formula	symmetry	functional	bulk modulus B_0 [GPa]
Mn2Fe3Pd	C2/m	MACE-MPA-0 (machine-learned potential)	105
MoV2CrN4	P3m1, #156	PET-OMat-S (machine-learned potential)	350
HgCdMg3SeTe4	Cm, #8	DFT (r2SCAN)	40
B5P2AsSb2	P1, #1	hybrid DFT (HSE06)	140
Tl4Cs4Te4SeS	P-1, #2	PET-OMAD-S (machine-learned potential)	15
Cd4HgS4Se	Imm2	DFT-PBEsol	59
BiCsSSe	R3m, #160	hybrid DFT (HSE06)	37
Co4NiAl5	P4/mmm	MEAM (force field)	161